formula & symmetry & system & method & remark & result \\
\hline
HgAsP & R3m & - & r2SCAN + spin-orbit coupling & The undoped crystal's own electrons and holes change the coefficient by 10 μV/K or more up to 10¹⁸ per cm³ at 600 K and up to 10¹⁹ at 900 K, and the second set's often at heavier doping and lower temperature too. Those values, of which some even have their sign reversed, hang on the gap, and on giving electrons and holes the same relaxation time. r2SCAN usually makes a gap too narrow. HSE06 gives these bands a gap of 0.70 eV & intrinsic S at T = 300 K (DOS scattering model) -640 μV/K; intrinsic S at T = 600 K (DOS scattering model) -244 μV/K; intrinsic S at T = 900 K (DOS scattering model) -123 μV/K \\
tritin octafluoride & P2$_1$/c & electrons in the conduction band & r2SCAN + spin-orbit coupling & - & max. power factor/τ (Seebeck magnitude ≥ 100 μV/K, T = 300 K) 14 ×10¹⁰ W/(m K² s) \\
NaH$_4$PO$_8$S & P2$_1$ & positive charge carriers (holes) & HSE06 + spin-orbit coupling & The holes are so heavy that they may hop rather than move in bands, which the calculation assumes & 300 K Seebeck coefficient when doped to 1e+18 carriers per cubic centimeter 800 μV/K; 300 K Seebeck coefficient when doped to 1e+19 carriers per cubic centimeter 601 μV/K; 300 K Seebeck coefficient when doped to 1e+20 carriers per cubic centimeter 403 μV/K; 300 K Seebeck coefficient when doped to 1e+21 carriers per cubic centimeter 204 μV/K \\
tribarium tungstate & C2/m & electrons in the conduction band & HSE06 + spin-orbit coupling & - & 300 K Seebeck coefficient when doped to 1e+18 carriers per cubic centimeter -472 μV/K; 300 K Seebeck coefficient when doped to 1e+19 carriers per cubic centimeter -278 μV/K; 300 K Seebeck coefficient when doped to 1e+20 carriers per cubic centimeter -117 μV/K; 300 K Seebeck coefficient when doped to 1e+21 carriers per cubic centimeter -57 μV/K \\
thallium indium sulfide-III & - & - & HSE06 + spin-orbit coupling & - & ratio of electrical conductivity to relaxation time at 600 K without doping 0.0023 ×10¹⁸ per Ω m s; ratio of electrical conductivity to relaxation time at 900 K without doping 0.054 ×10¹⁸ per Ω m s \\
LaYO2(O2) & Cm & holes & HSE06 + spin-orbit coupling & - & 300 K Seebeck coefficient when doped to 1e+18 carriers per cubic centimeter 716 μV/K; 300 K Seebeck coefficient when doped to 1e+19 carriers per cubic centimeter 518 μV/K; 300 K Seebeck coefficient when doped to 1e+20 carriers per cubic centimeter 324 μV/K; 300 K Seebeck coefficient when doped to 1e+21 carriers per cubic centimeter 151 μV/K \\
hexagonal Dy(OH)3 & P63/m & - & HSE06 & - & ε$_∞$ 3.03; refractive index n 1.74; optical birefringence 0.049; reflectance R (hν < E$_g$) 0.073; electronic part of the polarisability (α$_{el}$) 5.76 Å³ per formula unit \\
InSb$_3$S$_6$ & P2$_1$/m & electrons in the conduction band & HSE06 + spin-orbit coupling & - & max. power factor/τ (Seebeck magnitude ≥ 100 μV/K, T = 600 K) 15 ×10¹⁰ W/(m K² s); max. power factor/τ (Seebeck magnitude ≥ 100 μV/K, T = 900 K) 25 ×10¹⁰ W/(m K² s) \\
Ca5Ga2N4 & Cmce & - & r2SCAN & - & rms atomic displacement of calcium per Cartesian direction at 298 K 0.089 Å; rms atomic displacement of gallium per Cartesian direction at 298 K 0.086 Å; rms atomic displacement of nitrogen per Cartesian direction at 298 K 0.082 Å \\
MoWSe$_3$S & P$\bar{6}$m2 & - & r2SCAN+rVV10 and r2SCAN & - & frequency of the strongest IR mode 290 cm⁻¹; maximum IR mode intensity 90.1 km/mol; total infrared intensity 118 km/mol; largest ω$_{LO}$ among the polar modes 423 cm⁻¹ \\
LaSbF$_8$ & P2$_1$/m & positive charge carriers (holes) & r2SCAN + spin-orbit coupling & The holes are so heavy that they may hop rather than move in bands, which the calculation assumes & highest power factor normalised by the relaxation time at 300 K 4.2 ×10¹⁰ W/(m K² s); highest power factor normalised by the relaxation time at 600 K 3.4 ×10¹⁰ W/(m K² s); highest power factor normalised by the relaxation time at 900 K 3.3 ×10¹⁰ W/(m K² s) \\
FeCo3 & P4/mmm & - & r2SCAN & - & rms atomic displacement of iron per Cartesian direction at 0 K 0.037 Å; rms atomic displacement of cobalt per Cartesian direction at 0 K 0.038 Å \\